Calculated properties

benzene adsorbed on TiN(111), with a full layer of NH in the places of the next N, coverage 1.08 per nm², intact
functional: rev-vdW-DF2
remark: not checked against measurements; an idealized termination
E_slab+ads − E_slab − E_ads,free: -0.40 eV

PH3 adsorbed on Mo/Si-terminated tetragonal MoSi2(110)
functional: r2SCAN+rVV10//rev-vdW-DF2
remark: the same calculation in rev-vdW-DF2 missed its lab check
chemisorption or physisorption energy (negative if bound): -1.63 eV

SF₆(ads) on dehydrated amorphous SiO₂, 1.4 free OH per 100 Å², strained Si exposed, coverage 0.69 per nm², intact
functional: r2SCAN+rVV10
remark: this method missed its lab check; one small patch, and a learned potential made the glass; the surface is metastable, as it has a lower form
E_slab+ads − E_slab − E_ads,free: -0.37 eV

NH₂ on the Ru(0001) surface covered by one monolayer of H occupying fcc threefold hollows, coverage 0.99 per nm², intact
functional: RPA@PBEsol//r2SCAN+rVV10
remark: not checked against measurements; at best metastable, as a reacted form is lower in r2SCAN+rVV10; a bond of the surface opens
E_slab+ads − E_slab − E_ads,free: -1.83 eV

Si(100)-(2×1) with one H on each dimer atom and adsorbed CO₂, coverage 0.85 per nm², intact
functional: rev-vdW-DF2//r2SCAN+rVV10
remark: not checked against measurements; at best metastable, as a reacted form is lower in r2SCAN+rVV10
E_slab+ads − E_slab − E_ads,free: -0.15 eV

Si(OEt)4 adsorbed on bare monoclinic HfO2(-111), coverage 0.76 per nm², intact
functional: HSE06-D3//r2SCAN+rVV10
remark: not checked against measurements
E_slab+ads − E_slab − E_ads,free: -3.50 eV

HI on amorphous Al₂O₃ with 7.2 OH/nm², coverage 0.90 per nm², intact
functional: rev-vdW-DF2//r2SCAN+rVV10
remark: not checked against measurements; one small patch, and a learned potential made the glass; the surface is metastable, as it has a lower form; at best metastable, as a reacted form is lower in r2SCAN+rVV10
E_slab+ads − E_slab − E_ads,free: -0.42 eV

Co(CO)3(NO) adsorbed on hydroxylated anatase TiO2(001), with 4.7 terminal OH per nm², coverage 0.78 per nm², intact
functional: ωB97M-V//r2SCAN+rVV10
remark: not checked against measurements; the real surface's reconstruction is left out
E_slab+ads − E_slab − E_ads,free: -0.59 eV